Computed values

Within r²SCAN, Nb₆BiSb (space group Pm3̄, no. 200) is found to have an absorption of a small sphere in water (400 to 700 nm) of 9.9 μm²/μm³ and an absorption of a small sphere in water (700 to 1350 nm) of 3.6 μm²/μm³. Sr₂Pd₃Bi (space group R3̄m, no. 166) was studied in r²SCAN, where its absorption of a small sphere in water (400 to 700 nm) equals 28 μm²/μm³ and its absorption of a small sphere in water (700 to 1350 nm) equals 6.8 μm²/μm³. Ta₇Nb (space group I4/mmm, no. 139) was studied in r²SCAN, where its absorption of a small sphere in water (400 to 700 nm) equals 19 μm²/μm³ and its absorption of a small sphere in water (700 to 1350 nm) equals 3.7 μm²/μm³. Within r²SCAN, Sc₄Ni₂Pt (space group R3̄m, no. 166) is found to have an absorption of a small sphere in water (400 to 700 nm) of 19 μm²/μm³ and an absorption of a small sphere in water (700 to 1350 nm) of 6.7 μm²/μm³. Y₃GeN₂ (space group P6₃/mmc, no. 194) was studied in r²SCAN, where its absorption of a small sphere in water (400 to 700 nm) equals 28 μm²/μm³ and its absorption of a small sphere in water (700 to 1350 nm) equals 5.8 μm²/μm³. La3Zn3Al (space group C2/m) was studied in r²SCAN, where its absorption of a small sphere in water (400 to 700 nm) equals 19 μm²/μm³ and its absorption of a small sphere in water (700 to 1350 nm) equals 4.6 μm²/μm³. platinous oxide (space group P4₂/mmc, no. 131) was studied in r²SCAN, where its absorption of a small sphere in water (400 to 700 nm) equals 6.0 μm²/μm³ and its absorption of a small sphere in water (700 to 1350 nm) equals 2.9 μm²/μm³. Zn₂GaAl (space group P4/mmm, no. 123) was studied in r²SCAN, where its absorption of a small sphere in water (400 to 700 nm) equals 3.8 μm²/μm³ and its absorption of a small sphere in water (700 to 1350 nm) equals 1.3 μm²/μm³. SrZrIr2Al (space group I-4m2) was studied in r²SCAN, where its absorption of a small sphere in water (400 to 700 nm) equals 14 μm²/μm³ and its absorption of a small sphere in water (700 to 1350 nm) equals 6.7 μm²/μm³. Zn₂In (space group P6₃/mmc, no. 194) was studied in r²SCAN, where its absorption of a small sphere in water (400 to 700 nm) equals 4.1 μm²/μm³ and its absorption of a small sphere in water (700 to 1350 nm) equals 1.1 μm²/μm³. Y4MgAgAl2 (space group R-3m) was studied in r²SCAN, where its absorption of a small sphere in water (400 to 700 nm) equals 17 μm²/μm³ and its absorption of a small sphere in water (700 to 1350 nm) equals 4.6 μm²/μm³. Within r²SCAN, Sc₄As₂PS (space group P2/m, no. 10) is found to have an absorption of a small sphere in water (400 to 700 nm) of 12 μm²/μm³ and an absorption of a small sphere in water (700 to 1350 nm) of 8.6 μm²/μm³. Within r²SCAN, Sr₂PdCuIn₄ (space group Amm2, no. 38) is found to have an absorption of a small sphere in water (400 to 700 nm) of 18 μm²/μm³ and an absorption of a small sphere in water (700 to 1350 nm) of 6.2 μm²/μm³. Ti₄NiZn (space group P4/mmm, no. 123) was studied in r²SCAN, where its absorption of a small sphere in water (400 to 700 nm) equals 15 μm²/μm³ and its absorption of a small sphere in water (700 to 1350 nm) equals 4.2 μm²/μm³. Within r²SCAN, TiTaCAs (space group P6̄m2, no. 187) is found to have an absorption of a small sphere in water (400 to 700 nm) of 13 μm²/μm³ and an absorption of a small sphere in water (700 to 1350 nm) of 4.3 μm²/μm³. Zr₂PdZn₆ (space group P3̄m1, no. 164) was studied in r²SCAN, where its absorption of a small sphere in water (400 to 700 nm) equals 18 μm²/μm³ and its absorption of a small sphere in water (700 to 1350 nm) equals 5.0 μm²/μm³. Within r²SCAN, CaAlSn (space group Pnma, no. 62) is found to have an absorption of a small sphere in water (400 to 700 nm) of 12 μm²/μm³ and an absorption of a small sphere in water (700 to 1350 nm) of 5.2 μm²/μm³. Within r²SCAN, FePt₃ (space group Cmmm, no. 65) is found to have an absorption of a small sphere in water (400 to 700 nm) of 13 μm²/μm³ and an absorption of a small sphere in water (700 to 1350 nm) of 3.0 μm²/μm³. Mg3Ga (space group Pm-3m) was studied in r²SCAN, where its absorption of a small sphere in water (400 to 700 nm) equals 7.9 μm²/μm³ and its absorption of a small sphere in water (700 to 1350 nm) equals 2.3 μm²/μm³. Within r²SCAN, Sc₂HfZn₅ (space group I4/mmm, no. 139) is found to have an absorption of a small sphere in water (400 to 700 nm) of 14 μm²/μm³ and an absorption of a small sphere in water (700 to 1350 nm) of 5.4 μm²/μm³. Ti₅Ni₆Zn (space group Immm, no. 71) was studied in r²SCAN, where its absorption of a small sphere in water (400 to 700 nm) equals 10 μm²/μm³ and its absorption of a small sphere in water (700 to 1350 nm) equals 7.2 μm²/μm³. Cs3Ag2Br7 (space group I4/mmm) was studied in r²SCAN+rVV10, where its absorption of a small sphere in water (400 to 700 nm) equals 7.7 μm²/μm³ and its absorption of a small sphere in water (700 to 1350 nm) equals 31 μm²/μm³. Nb₅Mo₄Co (space group P4/mmm, no. 123) was studied in r²SCAN, where its absorption of a small sphere in water (400 to 700 nm) equals 11 μm²/μm³ and its absorption of a small sphere in water (700 to 1350 nm) equals 3.7 μm²/μm³. Within r²SCAN, Sr₂Au₄AlGe₃ (space group P4̄m2, no. 115) is found to have an absorption of a small sphere in water (400 to 700 nm) of 22 μm²/μm³ and an absorption of a small sphere in water (700 to 1350 nm) of 6.5 μm²/μm³.